Simulation summary

1. amorphous HfO2 with 6.7 OH per nm², surface Hf atom (bonded to 7 O, and to F of the adsorbate; 3.7 Å below the adsorbate-free surface's top heavy atom) beside intact adsorbed ClF3, coverage 0.84 per nm²: HSE06 ΔSCF on r2SCAN+rVV10 geometries (remark: its lab check passed, but had no case like this; one small patch, and a learned potential made the glass; its calibration, in a metal, may not carry over; at best metastable, as a reacted form is lower; less sure for a transition metal in a compound) core-level Hf 4f7/2 binding energy (from the vacuum level of the adsorbate-free surface, calibrated to one measured line) 21.10 eV